LaPd2Sb2 (space group P4/nmm) | WC | density of states within about 0.4 eV of the Fermi level 0.399 states/eV per atom
beta′-AgZn | r²SCAN | density of states within about 0.4 eV of the Fermi level 0.225 states/eV per atom
Sc2Pt3Si2 (space group Pbam) | r2SCAN+rVV10 | density of states within about 0.4 eV of the Fermi level 0.202 states/eV per atom
monoclinic SnGe9 (space group Cm) | GFN1-xTB (tight binding) | density of states within about 0.4 eV of the Fermi level 0.087 states/eV per atom
tetragonal Hf4TiN5 (space group I4/mmm), neutral N monovacancy (next to 6 Hf), 50 atoms per supercell | r²SCAN | density of states within about 0.4 eV of the Fermi level 0.330 states/eV per atom
trigonal Sn2CGe (space group P3m1), Sb substituting for Ge, 1 in every 9 substituted | GGA-PBEsol | density of states within about 0.4 eV of the Fermi level 0.250 states/eV per atom
HfZrGa (space group Ima2) | PW91 | density of states within about 0.4 eV of the Fermi level 0.985 states/eV per atom
cubic LiIn3 (space group Pm-3m) | r²SCAN (remark: doubtful) | density of states within about 0.4 eV of the Fermi level 0.339 states/eV per atom